Computed values

Compound & Symmetry & Case & Method & Average volume per atom [Å3/atom] \\
\hline
BeCd2HgS4 & Pm & - & PET-OMAD-S (machine-learned potential) & 21.7 \\
SnSi3 & P-4m2 & - & MACE-MPA-0 (machine-learned potential) & 24.0 \\
TiWAlC & P-6m2 & P-6m2 configuration, 0% heteroatomic pairs & GGA-PBE & 13.6 \\
Pd2SiO4 & Fd-3m & - & PET-OMat-S (machine-learned potential) & 11.5 \\
Hf3N2O3 & Cmc21 & - & MACE-MPA-0 (machine-learned potential) & 14.2 \\
PbCdTe2 & I4/mcm & at 1.5 GPa & GGA-PBE & 29.5 \\
Pb4MnS2Te3 & C2/m & biaxially strained by +1% in the (001) plane & CHGNet 0.3.0 (machine-learned potential) & 31.1 \\
Mg5In & P-62m & biaxially strained by +2.4% in the (0001) plane & GGA-PBE & 23.6 \\